PBE+D3(BJ) gives In3GaSe4 in P3m1 (+1% biaxial strain in the (10-10) plane) (remark: doubtful: the gap is so narrow that the bands may be inverted) a hole eff. mass (directional harmonic avg.) of 0.114 m₀.

PBEsol predicts that 3C-SiC has a hole eff. mass (directional harmonic avg.) of 0.492 m₀. Experimentally, it has a hole mass of 0.45 m_e (3C).

rev-vdW-DF2 gives monoclinic ordered MoSe0.75Te1.25 in Pm (-2% biaxial strain in the (001) plane) (remark: doubtful) a hole eff. mass (directional harmonic avg.) of 0.820 m₀ and a total energy per atom referenced to zero strain of 10.68 meV per atom.

LDA predicts that rhombohedral ordered In0.5Ga0.5AlO3 in R3 (-1.5% uniaxial strain along [11-20]) (remark: doubtful) has a hole eff. mass (directional harmonic avg.) of 1.586 m₀.

RPBE gives monoclinic InGaAlP3 in Cm (-4.5% uniaxial strain along [010], other dimensions held) a hole eff. mass (directional harmonic avg.) of 0.278 m₀.

PBEsol predicts that tetragonal AgZn2InSe4 in I-42m has a hole eff. mass (directional harmonic avg.) of 0.125 m₀.

PBE+U gives tetragonal Pb3HfTi2O9 in P4/mmm (remark: doubtful) a hole eff. mass (directional harmonic avg.) of 0.457 m₀.

optB88-vdW gives monoclinic KH2PO3S in Cm (+1% biaxial strain in the (010) plane) (remark: doubtful) a hole eff. mass (directional harmonic avg.) of 7.045 m₀.

PW91 gives orthorhombic GaVO4 in Cmmm a hole eff. mass (directional harmonic avg.) of 1.884 m₀.

mBJ gives CdHg2S3 in Imm2 a hole eff. mass (directional harmonic avg.) of 0.350 m₀.

r²SCAN gives a freestanding sheet of Al6Se5S (remark: doubtful) a hole eff. mass (directional harmonic avg.) of 2.546 m₀.

PBEsol predicts that trigonal LuAl3N4 in P3m1 has a hole eff. mass (directional harmonic avg.) of 0.946 m₀.

mBJ gives YAlGa2N4 in I-4 (+1.6% uniaxial strain along [001]) a hole eff. mass (directional harmonic avg.) of 2.023 m₀.

revPBE gives trigonal ordered ZnS0.25Se0.5Te0.25 in P3m1 a hole eff. mass (directional harmonic avg.) of 0.288 m₀.

RPBE predicts that Ag3IBr2 in P-3m1 has a hole eff. mass (directional harmonic avg.) of 0.620 m₀, an arithmetic mean of the Voigt and Reuss shear moduli of 7.10 GPa, a Hill-averaged Young's modulus of 19.65 GPa, an elastic constant C11 of 38.26 GPa and an elastic constant C12 of 23.96 GPa.

PBE gives cubic Cu2Se in Pn-3m (remark: doubtful) a hole eff. mass (directional harmonic avg.) of 0.834 m₀. Experimentally, Cu2Se (phase not stated) has a hole mass of 0.5 m_e (300 K, approximate).

r²SCAN predicts that a freestanding sheet of HfSn3Se6S2 has a hole eff. mass (directional harmonic avg.) of 0.520 m₀.

LDA gives h-BN (-1% biaxial strain in the (0001) plane) (remark: doubtful) a hole eff. mass (directional harmonic avg.) of 1.091 m₀.

PBEsol predicts that In7P6As in R3m (-0.8% biaxial strain in the (0001) plane) (remark: doubtful: the gap is so narrow that the bands may be inverted) has a hole eff. mass (directional harmonic avg.) of 0.106 m₀.

PBE+D3(BJ) gives BPO4 in I222 (+1.5% uniaxial strain along [100]) (remark: doubtful) a hole eff. mass (directional harmonic avg.) of 3.550 m₀.

BLYP gives Ga6InN7 in R-3m (at 6 GPa) (remark: doubtful) a hole eff. mass (directional harmonic avg.) of 0.599 m₀.

rev-vdW-DF2 gives orthorhombic ordered W0.25Mo0.75Te2 in Imm2 (-2.4% biaxial strain in the (001) plane) a hole eff. mass (directional harmonic avg.) of 1.465 m₀, a total energy per atom referenced to zero strain of 9.767 meV per atom and an avg. in-plane stress (+ = tension) of -2.670 GPa.

optB88-vdW predicts that HfSiC2 in P3m1 (-1.5% biaxial strain in the (11-20) plane) (remark: doubtful) has a hole eff. mass (directional harmonic avg.) of 0.932 m₀.

PBE gives tetragonal Li2TaPO6 in P4/m (remark: doubtful) a hole eff. mass (directional harmonic avg.) of 2.323 m₀.